First-principles data

* zinc-blende GeSi (F-43m), interstitial P, ordered model, charge +1, no free-carrier scattering, 1e20 defects/cm³: HSE06 (partly with r²SCAN force constants) + T-matrix and Boltzmann transport (remark: the same calculation in r2SCAN missed its lab check on dopants that give free carriers; from a small supercell, whose images affect the defect strongly; the real, disordered material conducts heat much less well; rough, as an atom is too loosely held to be harmonic) suppression of the phonon thermal conductivity at 300 K 55 %, extra thermal resistivity at T = 300 K 9.2 m K/kW
* wet-etch step in which HF in water breaks the Hf-O bond of the HfO2 cluster model Hf(OH)3-OHf(OH)3, 3 further explicit waters, etchant at 1 mol/L, a path on which the metal first binds the new group: ωB97M-V/SMD//B3LYP-D4 (remark: this method missed its lab check; the metal has fewer neighbors than in many solids, so may react far more easily than its film; the metal may hold too few waters; ωB97M-V's barriers on metals are below measured ones; forms with a further bridge, which can be much lower, were left out) free energy of activation ΔG_act (25 °C, max. rise from reactants or any prior minimum) 58.2 kJ/mol, log10 k (Eyring, per bond, k in s⁻¹, 25 °C, 1 M etchant) 2.6
* first transition state in the aqueous cleavage of the Si-N bond of Si(OH)3-N(SiH3)2 (a cluster model of silicon nitride) by two HF, 3 further explicit waters, etchant at 1 mol/L, its parts already together, associative path; at this point: Si-F forms: ωB97M-V/SMD//B3LYP-D4 Wiberg bond order between the central Si and the leaving N 0.73, charge of the central Si in Knizia's intrinsic atomic orbital scheme 1.87 e, partial charge on the leaving nitrogen from intrinsic atomic orbital analysis -1.34 e, Wiberg bond order (WBO) of the forming silicon–fluorine bond 0.18
* α-cristobalite-type SiO2(101) with 4.9 CH3/nm² attached to surface silicon atoms, surface O atom (bonded to 2 Si; 1.7 Å below the surface's top heavy atom; one of 4 alike): PBEsol ΔSCF on r²SCAN+rVV10 geometries (remark: its lab check passed, but had no case like this) vacuum-referenced O 1s core-level binding energy calibrated against one experimental peak 536.92 eV, XPS chemical shift of O 1s from the substrate component 0.12 eV
* R3m InGaZnO4 with 25% of the Zn atoms replaced by Be (3.1×10²¹ cm⁻³), crystal with Ga and Zn in separate layers, periodic array of neutral dopants, at the undoped r2SCAN lattice, no spin-orbit coupling: LAK on r²SCAN geometries (remark: not checked against measurements) zone-folding-corrected conduction-band group velocity relative to the undoped band's, at the Fermi level that one electron per dopant would give 0.97, spectral weight of the unfolded conduction band at the level corresponding to one electron per dopant 95 %, Be-projected weight of the conduction band at the EF expected for one electron per dopant 0.7 %, site-projected conduction-band weight (replaced atom, before doping, at the level reached with one electron per dopant) 2.0 %
* N on O's site in amorphous In-Ga-Zn oxide (In:Ga:Zn = 5:1:3), at an O site originally bonded to Ga at 1.79 Å, Zn at 1.88 Å, In at 2.10 Å, Fermi level at the conduction band minimum, against ½N2 and ½O2: HSE06 hybrid DFT (remark: a learned potential made the glass; not checked against measurements, and a related check on crystals missed; one site in one model) E_f (q = +1) 4.74 eV, E_f (q = -1) 4.87 eV
* dissociation of gaseous AlO(OH) into AlO and OH: ωB97M-V//ωB97X-D3(BJ) (remark: not checked against measurements) D_0 4.77 eV
* Ti5Si3 (P63/mcm), Al on Ti's site, the lowest of the inequivalent sites: RPBE on r²SCAN geometries (remark: not checked against measurements) solution energy of Al relative to bulk Al and bulk Ti 1.16 eV
* gaseous Ti(OtBu)⁺, triplet, rearranged, cation of: (tert-butoxo)titanium: r²SCAN-D4//ωB97X-D3(BJ) (remark: the singlet is spin-contaminated, so the true gap is probably about twice this) E(singlet) − E(triplet) 0.39 eV
* Ca + V system (two neutral atoms in free space), lowest electronic state found, spin-unrestricted: scalar-relativistic MP2 (remark: less sure, as one determinant describes the pair poorly; unlike r2SCAN's) net number of unpaired electrons at 1.6 Å 1
* Ti in place of one Ni atom 4.0 Å below the Ni/Si-terminated NiSi(111) surface, axes b < a < c: rev-vdW-DF2 Ti height above the topmost atoms of the clean surface -3.78 Å, off-centre displacement of the titanium atom 0.30 Å, nearest Ti–Si separation 2.43 Å, nearest Ti–Ni separation 2.64 Å, QTAIM charge of Ti 1.08 e, maximum atomic displacement d_max in the host 0.28 Å
* amorphous silicon oxycarbide with 9% C and no H (modelled as Si42C10O64), one triplet O2 molecule: PBE0-D3(BJ) on r²SCAN+rVV10 geometries (remark: not checked against measurements; the glass is a bond-switching model; the search can miss sites where the gas takes an electron or reacts) solution energy at the most stable site (relative to the free gas, negative if bound, median of 5 cells) -0.22 eV